First-principles data

ZrBrCl, Se_Cl defect in a sheet, 25% Se
functional: DFT (LDA)
remark: doubtful
work function Φ: 4.89 eV